Computed values

Compound; Space group; Functional; Result
Zr2Ni4Al3; Cmce; r2SCAN; "intraband plasma frequency 2.63 eV; Fermi velocity vF (rms) 2.20 ×10⁵ m/s; product of electrical resistivity ρ and carrier mean free path λ 17.1 ×10⁻¹⁶ Ω m²; minimum plasma frequency 2.45 eV; largest intraband plasma frequency 2.84 eV; ρλ product along the best axis 15.0 ×10⁻¹⁶ Ω m²"
tetragonal NbPt12Al3; P4/mmm, tetragonal; r2SCAN; density of states at the Fermi level 0.45 per eV per atom
tetragonal Ti6MoRu; I4/mmm, tetragonal; r2SCAN; "interband imaginary permittivity ε″ at 3 eV 20; interband imaginary permittivity ε″ at 5 eV 9.0"
cubic Sn4BiSb3; Pm-3m, cubic; r²SCAN+rVV10; average interband ε₂ between 800 and 2500 nm 54
rhombohedral Ca4MgSe5; R-3m, rhombohedral; r²SCAN+rVV10; "electron mass m* in the basal (ab) plane 0.42 m_e; electron effective mass along c 0.54 m_e"
tetragonal Ag6CuSe4; I-42m, tetragonal; r2SCAN; volume per atom 19.9 Å^3/atom
In2TiF6; C2/m; r²SCAN+U+rVV10; volume per atom 16.9 Å^3/atom
Am4S7; P-42m; r2SCAN; computed Eg 0.00 eV
LaY2Pt2AgIn3; Amm2; r2SCAN; "ε′(633 nm) -2.7; imaginary permittivity ε″ at 633 nm 20"
trigonal Mn2RuTe6; P-31m, trigonal; r²SCAN+rVV10; "fractional change in magnetic moment per fractional change in volume 0.72; bulk modulus 38.5 GPa"
Na3Bi2ScS6; C2/m; r2SCAN; electron band mass 0.59 m_e
triclinic C10H14B2Cl4MnN2O4; P-1, triclinic; r²SCAN+rVV10; largest sphere-integrated spin magnetic moment 4.42 μB
orthorhombic dinickel germanide; -; r2SCAN; incompressibility 185 GPa
rhombohedral CaNi2Cu; R-3m, rhombohedral; r2SCAN; "width of the hyperbolic frequency range 0.00 eV; average interband ε₂ between 800 and 2500 nm 43"
KYbP2O7·2H2O; P21/c; r2SCAN; "E_VBM − E_VBM(opposite spin) 0.14 eV; opposite-spin conduction band edge above the CBM 4.60 eV"
monoclinic K2AgYBr6; P21/c, monoclinic; r²SCAN+rVV10; splitting of the top two valence bands 0.00 eV